r2SCAN meta-GGA gives a neutral missing Zn atom in ZnTiO3 (space group P-1, #2) (30-atom supercell, elemental reference states) an E_f of 6.11 eV.
SevenNet-l3i5 (machine-learned potential) predicts that a neutral Sb antisite on the Cu site (site 2 of 3) in ordered SrCu2As0.5Sb1.5 (space group P-4m2, #115) (30-atom supercell, elemental reference states) has an E_f of 1.25 eV.
DFT-LDA predicts that a neutral native Ag interstitial in RbAgPtF6 (space group P312, #149) (27-atom supercell, elemental reference states) (remark: doubtful: it relaxed to a cell whose proportions differ from the given one's by over 8%) has an E_f of 1.48 eV.
HSE06+D3(BJ) predicts that a neutral missing I atom in AgC4NH3I (space group P-1, #2) (60-atom supercell, elemental reference states) (remark: doubtful: it includes the strain energy of another functional's geometry) has an E_f of 3.52 eV.
DFT (PBEsol) gives a neutral missing Rh atom in YTi2Rh2 (space group I4/mmm, #139) (25-atom supercell, elemental reference states) an E_f of 3.36 eV.
HSE06 hybrid DFT predicts that a neutral missing Au atom in ScAu4Zn3 (space group P4/mmm, #123) (32-atom supercell, elemental reference states) (remark: doubtful: it includes the strain energy of another functional's geometry) has an E_f of 0.80 eV.
DFT (PBEsol) gives a neutral missing Ir atom in Ru2IrCuAl4 (space group P4/mmm, #123) (32-atom supercell, elemental reference states) an E_f of 2.00 eV.
optPBE-vdW predicts that a neutral Ta vacancy in La2TaN3O (space group Immm) (35-atom cell, from the pure elements) (remark: doubtful: it includes the strain energy of another functional's geometry) has an E_f of 10.59 eV.
DFT (PBEsol) predicts that a neutral Sn antisite on the Bi site in Au2In2SnBi (space group R3m, #160) (24-atom supercell, elemental reference states) has an E_f of -0.29 eV.
r²SCAN+D3(BJ) gives a neutral missing S atom (site 3 of 5) in ordered HfSSe0.6Te0.4 (space group Cm, #8) (30-atom supercell, elemental reference states) an E_f of 4.76 eV.
SevenNet-0 (machine-learned potential) predicts that a neutral missing Fe atom (site 2 of 4) in Ti3Fe8Pt (space group P3m1, #156) (36-atom supercell, elemental reference states) has an E_f of 0.76 eV.
HSE06 hybrid DFT predicts that a neutral interstitial H atom in La3Y5S8 (space group R-3m, #166) (32-atom supercell, elemental reference states) (remark: doubtful: it includes the strain energy of another functional's geometry) has an E_f of -0.08 eV.
DFT (PBEsol) gives a neutral missing Rh atom (11-fold site) in YRh4Ga2Al (space group R-3m, #166) (32-atom supercell, elemental reference states) an E_f of 1.05 eV.
revTPSS gives a neutral missing Te atom (site 4 of 6) in Cd2ZnTe3 (space group Pm, #6) (24-atom supercell, elemental reference states) (remark: doubtful: it includes the strain energy of another functional's geometry) an E_f of 2.57 eV.
AM05 gives a neutral missing As atom (next to 4 Ga) in ordered In0.25Ga0.75P0.5As0.5 (space group Pmm2, #25) (32-atom supercell, elemental reference states) (remark: doubtful: it includes the strain energy of another functional's geometry) an E_f of 3.25 eV.
PET-OMat-S (machine-learned potential) gives a neutral Au-on-Sn antisite in Sr3Au2Sn2 (space group C2/m) (28-atom cell, from the pure elements) an E_f of -0.01 eV.